At the DFT-LDA level, the point defect Va_Sn⁰ (6-fold site) in Sn₄As₃ (R3̄m) (supercell of 28 atoms) shows a near-Fermi-level density of states (DOS, window half-width ≈ 0.4 eV) of 0.355 states/eV per atom.
According to PET-OMat-S (machine-learned potential), an ordered InP₀.₅As₀.₅(112̄0) slab (P3m1) (film thickness 8.6 Å) has a surface energy per unit area of 0.4 J/m2.
According to AM05, hexagonal ReB₂ has a near-Fermi-level density of states (DOS, window half-width ≈ 0.2 eV) of 0.210 states/eV per atom.
According to GGA-PBEsol, Ta₂O₅ (C2/m) has an a-axis length of 8.560 angstrom, a unit cell dimension b of 6.725 angstrom and a c of 5.796 angstrom.
According to HSE06@PBE, a wurtzite GaP(112̄0) slab (film thickness 7.8 Å) has an ionisation energy of 6.0 eV. In the lab, GaP (F-43m) shows an ionisation energy of 5.83 eV (photothreshold).
According to GGA-PBEsol, the (11-20) surface of VSe (P63/mmc) (3.6 Å film) (remark: not the ground state) has a net magnetic moment μ of 1.1 Bohr magnetons per atom.
According to GGA-PBE, the point defect Va_In⁰ in InZnScO₄ (Imma) (supercell of 28 atoms) has a mean radial displacement of the defect's first coordination shell (positive outward) of 0.180 angstrom and a largest host-atom relaxation distance of 0.197 angstrom.
According to optB88-vdW, the point defect B_Sn in zinc-blende Sn₀.₅Ge₀.₅ (1 out of 16) (remark: doubtful) has a near-Fermi-level density of states (DOS, window half-width ≈ 0.4 eV) of 0.119 states/eV per atom.
At the DFT-LDA level, a film, in (101̄0) orientation, of NbTa₂N₃ (~9 Å thick, indexed on the ordered crystal's axes) shows a vacuum work function of 4.9 eV.
At the GGA-PBE level, Ga₂NAs (Cm) shows a near-Fermi-level density of states (DOS, window half-width ≈ 0.4 eV) of 0.065 states/eV per atom.
According to GGA-PBEsol, ordered InP₀.₇₅As₀.₂₅ (Amm2) has an a-axis length of 4.188 angstrom, a unit cell dimension b of 8.375 angstrom, a c of 11.83 angstrom, a mass density of 5.019 g/cm^3, an average nearest-neighbor distance ⟨d_NN⟩ of 2.552 angstrom and an average distance from In to its 4 nearest neighbors of 2.564 angstrom.
According to GGA-PBEsol, a nanosheet of HfTe₃ (P2₁/m) (number of layers: 2) has a computed band-gap energy of 0.0 eV.
At the r²SCAN level, an α-HAlO₂(010) slab (film thickness 4.3 Å) shows an ionisation energy of 8.9 eV.
According to GGA-PBE, a neutral Zr vacancy in HfZr (P-6m2) (36-atom cell, Zr-rich) has an E_form of 2.1 eV.
At the GGA-PBE level, the point defect Nb_W in WGeSi (I4mm) (1 out of 9) shows a near-Fermi-level density of states (DOS, window half-width ≈ 0.4 eV) of 0.227 states/eV per atom.
At the r²SCAN+D3(BJ) level, a nanosheet of α-SnO (1L) shows an ionisation energy of 5.7 eV. When SnO (P4/nmm) is measured, the ionisation energy is 4.65 eV (film, p-type, measured in air, photoelectron spectroscopy in air).
At the HSE level, a nanosheet of 1T-CrTe₂ (number of layers: 3) (remark: doubtful: this k-mesh is coarse for a metal) shows a vacuum work function of 5.7 eV.
According to WC, Al₆PAs₅ (Pm) (remark: doubtful) has a CBM effective mass of 0.38 m_e.
At the GGA-PBEsol level, the (010) surface of RuAl2N3 (Pmmn) (6.2 Å film) shows an average nearest-neighbor distance ⟨d_NN⟩ of 2.014 angstrom, a distance between the top and bottom atomic planes of the slab of 4.240 angstrom and a shortest interatomic contact of 1.955 angstrom.
According to HSE06@PBE, K2O6BrCl (R3m) has a computed band-gap energy of 5.9 eV.
According to GGA-PBEsol, the point defect Al_P⁰ (site 2 of 6) in AlGa₄InP₆ (P3m1) (36-atom host supercell, chemical potentials taken from the elemental phases) has an E_form of 2.6 eV.
According to DFT-LDA, PdPtTe2 (R3m) has a near-Fermi-level density of states (DOS, window half-width ≈ 0.2 eV) of 0.496 states/eV per atom and a mean Fermi speed of 7.901 10⁵ m/s.
According to GGA-PBEsol, the point defect Al_Mg⁰ in Al₃Mg (Cmmm) (supercell of 32 atoms) has a mean radial displacement of the defect's first coordination shell (positive outward) of -0.028 angstrom and a largest host-atom relaxation distance of 0.034 angstrom.
At the r²SCAN+rVV10 level, a film, in (100) orientation, of ordered PtGe₀.₅Si₀.₅ (thickness ≈ 10 Å, indexed as {110} in the underlying tetragonal cell) shows a near-Fermi-level density of states (DOS, window half-width ≈ 0.2 eV) of 0.174 states/eV per atom.